DFT results

With r2SCAN+rVV10, we obtain for an unsupported (001) nanosheet comprising 6 cationic layers of m-ZrO2 (P21/c) (1 × (2 N replacing 3 O) per surface in a 27 Å² cell) (remark: not checked against measurements) a mean Bader charge of the cations in cation layer 1, counted inward from the surface and averaged over the two faces of 2.48 e, a mean Bader charge of the cations in cation layer 2, counted inward from the surface and averaged over the two faces of 2.58 e and a mean Bader charge of the cations in cation layer 3, counted inward from the surface and averaged over the two faces of 2.68 e.

With r2SCAN+rVV10, we obtain for a freestanding (001)-oriented tetragonal HfO2 (P42/nmc) thin film with a thickness of 2 cation layers (H2O adsorbed on both surfaces at 2 per 25 Å² each, indexed to lattice parameters 3.6, 3.6 and 5.2 Å) (remark: not checked against measurements; the film left that phase as it relaxed, and what it became depends on the search) a mean Bader charge of the cations in cation layer 1, counted inward from the surface and averaged over the two faces of 2.69 e.

With r2SCAN+rVV10, we obtain for an unsupported 8-cation-layer (011) slab cleaved from ferroelectric o-Hf0.5Zr0.5O2 (Pca21) (polar axis: c, ordering: alternate Hf and Zr planes, cell area: 37 Å², adsorbed per face: 3 H2O/cell, positive-to-negative face transfer: 1 H⁺/cell) (remark: not checked against measurements) a cation Bader charge averaged over cation layer 1 (layer 1 at the positive polar face) of 2.67 e, a cation Bader charge averaged over cation layer 2 (layer 1 at the positive polar face) of 2.68 e, a cation Bader charge averaged over cation layer 3 (layer 1 at the positive polar face) of 2.67 e, a cation Bader charge averaged over cation layer 4 (layer 1 at the positive polar face) of 2.67 e, a cation Bader charge averaged over cation layer 5 (layer 1 at the positive polar face) of 2.67 e and a cation Bader charge averaged over cation layer 6 (layer 1 at the positive polar face) of 2.67 e.